Computed values

Crystal; Space group; Case; Functional; Remark; Result
tetragonal (P42/nmc) ZrO2 with Sn on 6.25% of the cation sites and uncompensated vacancies on 3.12% of the O sites; -; stress-free, one quasi-random Zr30Sn2O62 cell; r²SCAN+rVV10; -; "ECN of Sn 4.2; average bond length of Sn 2.192 angstrom; ECN of Zr 6.5; average bond length of Zr 2.145 angstrom; ECN of O 3.3; average bond length of O 2.148 angstrom"
Cp adsorbed on Mo/N-terminated β-Mo2N(001); -; -; optB88-vdW//rev-vdW-DF2; the same calculation in rev-vdW-DF2 missed its lab check; formation energy (reference species: CH4(g), H2(g)) 3.91 eV
rock-salt TaC(001) / hcp Ru(0001) junction; -; listed from the bottom up, matched at 3:5 surface cells, strained by up to 2.5%, each crystal's close-packed rows turned from the last one's by 14°; r²SCAN; an idealized interface; "areal net Bader charge density of the lower TaC slab 0.9 e/nm²; areal Bader charge density of the top Ru -0.9 e/nm²"
Zr; P6_3/mmc; As on Zr's site at the I2 stacking fault on (0001); PBEsol on r²SCAN geometries; not checked against measurements; segregation energy at the site closest to the fault plane (negative = bound) -0.406 eV
adsorbed SiClN(C(CH3)(NCH3))(CH3) on the Ni/Si-terminated (111) surface of NiSi; -; -; rev-vdW-DF2; "this method missed its lab check; some starts fell apart, so it may be short-lived"; formation energy, gas references CH4, NH3, SiH4, HCl and H2 1.28 eV
aluminum phosphide AlP; F-43m; Zr on Al's site at the intrinsic stacking fault on (111), charge +1; HSE06 on r²SCAN geometries (VASP); "not checked against measurements; uncertain by about 0.005 eV from the potential step across the fault"; "dopant segregation energy at the site closest to the fault plane, taken from the side of the polar fault with the lower dopant energy, negative values meaning segregation is favored -0.060 eV; dopant segregation energy at the most favorable site near the fault, taken from the side of the polar fault with the lower dopant energy, negative values meaning segregation is favored -0.061 eV"
unsupported (100) nanosheet comprising 6 cationic layers of antipolar Pbca-ZrO2; -; indexed on a 10.1 × 5.3 × 5.1 Å cell, with 1 × (O replaced by 2 F) on each face per 27 Å² cell; r²SCAN+rVV10; "the same calculation in HSE06 missed its lab check; the k-mesh can miss a band edge"; E_vac − E_VBM(bulk) averaged over both surfaces 9.00 eV
calcium nickel phosphide CaNi2P2; I4/mmm; r2SCAN structure; PBEsol + Boltzmann transport with a constant mean free path; not checked against measurements; "transverse orbital magnetoresistance Δρ/ρ at Bλ = 100 T nm (averaged over three axes) 0.37 %; transverse orbital magnetoresistance Δρ/ρ at Bλ = 1000 T nm (averaged over three axes) 16 %; relative resistivity change from orbital motion in a longitudinal magnetic field, averaged over three axes at Bℓ = 100 T nm 0.18 %; relative resistivity change from orbital motion in a longitudinal magnetic field, averaged over three axes at Bℓ = 1000 T nm 9.8 %"
α-AlF3(01-12) with one added AlF3 unit; -; "ligand transfer F* + SiCl4 → Cl* + SiFCl3, which hands Cl to the added Al atom (originally bonded to 5 F; already with 1 Cl in place of as many F), 1.92 nm² cell"; transition-state theory on ωB97M-V//r²SCAN+rVV10; "r2SCAN+rVV10 missed its lab check on barriers; a lower path may exist; the barrier may be largely the molecule's release from another site"; "log10 of the pseudo-first-order rate constant in s⁻¹ per free site, from the gas at 1 Torr and 150 °C -5.4; log10 of the pseudo-first-order rate constant in s⁻¹ per free site, from the gas at 1 Torr and 250 °C -4.0; log10 of the pseudo-first-order rate constant in s⁻¹ per free site, from the gas at 1 Torr and 350 °C -3.1; log10 k_ads→TS (s⁻¹) at 150 °C, adsorbed state as reactant -0.9; log10 k_ads→TS (s⁻¹) at 250 °C, adsorbed state as reactant 1.7; log10 k_ads→TS (s⁻¹) at 350 °C, adsorbed state as reactant 3.5"
pair of neutral Na and Sn atoms in vacuum; -; lowest electronic state found, relative to the separate atoms; scalar-relativistic MP2; "not checked against measurements; the basis may hold a barely bound electron too tightly"; pair potential V(r) at r = 0.2 Å 9932.6 eV
Ru; P6_3/mmc; cleavage on the (10-11) plane, cut between atomic planes 1.71 Å apart; r²SCAN; -; "traction at a rigid opening displacement of 1.05 Å 34.0 GPa; traction at a rigid opening displacement of 1.4 Å 23.2 GPa; traction at a rigid opening displacement of 1.9 Å 12.3 GPa; traction at a rigid opening displacement of 2.6 Å 4.79 GPa; traction at a rigid opening displacement of 3.6 Å 1.16 GPa"
aqueous half-reaction [RuF2(OH)2(H2O)2] + e⁻ ⇌ [RuF2(OH)2(H2O)2]⁻; -; -; PBE0-D3(BJ)/SMD//B3LYP-D4 with no outer waters and a literature proton hydration energy; "the same calculation in ωB97M-V/SMD missed its lab check; the method's mean absolute error on like measurements is 0.38 V"; standard redox potential (vs. SHE) -0.17 V